Computed values

## OH⁻(aq) with N(CH3)4⁺(aq) cleaving the Si-Si bond of Si(OH)2-Si on an edge of a ten-atom silicon cluster capped with H modelling a (100) surface, with 3 extra water molecules treated explicitly, 1 mol L⁻¹ preassembled etchant, via an associative pathway
ωB97M-V/SMD//B3LYP-D4 results
remark: this method missed its lab check; the change with temperature is unreliable
free energy of activation ΔG_act (80 °C, max. rise from reactants or any prior minimum): 57.1 kJ/mol
log10(k_Eyring/s⁻¹) per bond at 80 °C with 1 mol/L pre-associated etchant: 4.4

## rupture of the silicon–carbon bond of the low-k organosilicate model compound Si(OH)3-CH3 by the HF2⁻ anion in an aqueous medium, plus 6 explicit H2O, etchant conc. 1 M, proceeding associatively
ωB97M-V/SMD//B3LYP-D4 results
remark: this method missed its lab check; the change with temperature is unreliable
free energy of activation ΔG_act (80 °C, max. rise from reactants or any prior minimum): 159.5 kJ/mol
log10 of the reaction rate per bond in 1/s from the Eyring equation at 80 °C with 1 M etchant: -10.7

## Ge–Ge bond scission by OH⁻ in water for the germanium model cluster Ge(GeH3)(OH)2–GeH3, no further explicit waters, etchant at 1 mol/L, associative path
ωB97M-V/SMD//B3LYP-D4 results
remark: this method missed its lab check; the change with temperature is unreliable; with so few waters the barrier may be far off; ωB97M-V's barriers for Ge and SiGe are far above those from measured etch rates
free energy of activation ΔG_act (80 °C, max. rise from reactants or any prior minimum): 50.1 kJ/mol
log10 of the reaction rate per bond in 1/s from the Eyring equation at 80 °C with 1 M etchant: 5.5

## the aqueous cleavage of the Sn-O bond of Sn(OH)3-OSi(OH)3 (a cluster model of a silicate of Sn) by F⁻, 3 further explicit waters, etchant at 1 mol/L, a path on which the metal first binds the new group
ωB97M-V/SMD//B3LYP-D4 results
remark: this method missed its lab check; the change with temperature is unreliable; the metal has fewer neighbors than in many solids, so may react far more easily than its film; the metal may hold too few waters; ωB97M-V's barriers on metals are below measured ones; forms with a further bridge, which can be much lower, were left out
free energy of activation ΔG_act (80 °C, max. rise from reactants or any prior minimum): 43.6 kJ/mol
log10 of the reaction rate per bond in 1/s from the Eyring equation at 80 °C with 1 M etchant: 6.4

## the aqueous cleavage of the Si-N bond of SiF3-N(SiH3)2 (a cluster model of silicon nitride) by F⁻, 4 further explicit waters, etchant at 1 mol/L, associative path
ωB97M-V/SMD//B3LYP-D4 results
remark: this method missed its lab check; the change with temperature is unreliable; ωB97M-V's Si-N barriers are far below those from measured etch rates
free energy of activation ΔG_act (80 °C, max. rise from reactants or any prior minimum): 57.6 kJ/mol
log10 of the reaction rate per bond in 1/s from the Eyring equation at 80 °C with 1 M etchant: 4.3

## Al–Sb bond cleavage in AlCl2(H2O)-SbH2 (a cluster model of AlSb) by H3PO4 in aqueous solution, with 3 extra explicit water molecules and 1 M etchant, route where the new group first attaches to the metal
ωB97M-V/SMD//B3LYP-D4 results
remark: this method missed its lab check; the change with temperature is unreliable; the metal has fewer neighbors than in many solids, so may react far more easily than its film; the metal may hold too few waters; ωB97M-V's barriers on metals are below measured ones
free energy of activation ΔG_act (80 °C, max. rise from reactants or any prior minimum): 37.2 kJ/mol
log10 of the reaction rate per bond in 1/s from the Eyring equation at 80 °C with 1 M etchant: 7.4
free energy of activation ΔG_act (160 °C, max. rise from reactants or any prior minimum): 55.1 kJ/mol
log10 of the reaction rate per bond in 1/s from the Eyring equation at 160 °C with 1 M etchant: 6.3

## H3O⁺-mediated In–P bond hydrolysis in In(OH)2(H2O)–PH2 (InP cluster model) in aqueous solution, microsolvated with 1 extra H2O, 1 mol·L⁻¹ etchant, hydrolysis mechanism
ωB97M-V/SMD//B3LYP-D4 results
remark: this method missed its lab check; the change with temperature is unreliable; the metal has fewer neighbors than in many solids, so may react far more easily than its film; the metal may hold too few waters; with so few waters the barrier may be far off; ωB97M-V's barriers on metals are below measured ones
free energy of activation ΔG_act (80 °C, max. rise from reactants or any prior minimum): 114.5 kJ/mol
log10 of the reaction rate per bond in 1/s from the Eyring equation at 80 °C with 1 M etchant: -4.1
free energy of activation ΔG_act (160 °C, max. rise from reactants or any prior minimum): 118.7 kJ/mol
log10 of the reaction rate per bond in 1/s from the Eyring equation at 160 °C with 1 M etchant: -1.4

## cleavage of the Si–As bond between SiH2(OH) and AsH2 by NH2O⁻ (aq), cluster model of arsenic-doped Si, plus 3 explicit H2O, etchant conc. 1 M, proceeding associatively
ωB97M-V/SMD//B3LYP-D4 results
remark: this method missed its lab check; the change with temperature is unreliable
free energy of activation ΔG_act (80 °C, max. rise from reactants or any prior minimum): 35.5 kJ/mol
log10 of the reaction rate per bond in 1/s from the Eyring equation at 80 °C with 1 M etchant: 7.6